DFT results

With r2SCAN+rVV10, we obtain for P21/m MoTe2(001) on I4/mmm Sr4P2O(001) (remark: this method failed a lab check: work of separation) a work of separation of 0.56 J/m².
Calculations on the tetragonal GeO2 (100)/SiO2 (110) (I-42d) heterojunction with r2SCAN+rVV10 with HSE06 band edges yield a valence offset (film less substrate) of 0.48 eV and a conduction offset (film less substrate) of -3.60 eV.
With r2SCAN meta-GGA, we obtain for interstitial F at the In0.5Ga0.5P/GaAs(001) interface (1.56×10¹⁴ cm⁻²) an energy relative to the main interface site (as an interstitial, in the interior of GaAs) of 0.30 eV, an energy relative to the main interface site (as an interstitial, in the interface) of 0.00 eV and an energy relative to the main interface site (as an interstitial, in the interior of In0.5Ga0.5P) of 0.24 eV.
With r2SCAN+rVV10, we obtain for Pt (111) deposited on CaTiO3 (001) (remark: this method failed a lab check: a work of adhesion's change between two substrates) a work of separation of 1.21 J/m², a work of adhesion (at most twice the metal's surface energy) of 1.21 J/m² and a contact angle of 115 degrees.
Calculations on the tetragonal AgAlTe2 (101)/monoclinic Ba2Bi2O5 (10-1) heterojunction with r2SCAN+rVV10 with HSE06 band edges yield a valence offset (film less substrate) of 0.19 eV and a conduction offset (film less substrate) of -0.57 eV.
Calculations on ErSi on Si(110), with segregated Te with r2SCAN meta-GGA yield an interface energy of 0.91 J/m².
Calculations on the cubic PtSn2 (110)/orthorhombic WTe2 (001) interface with r2SCAN+rVV10 yield a work of separation of 0.37 J/m², a shortest distance across of 3.57 Å and a contact potential of -0.14 eV.
Calculations on Ir (001) deposited on GaN (10−10) with r2SCAN+rVV10 (remark: this method failed its lab check) yield a work of separation of 3.09 J/m², a work of adhesion (at most twice the metal's surface energy) of 3.09 J/m² and a contact angle of 98 degrees.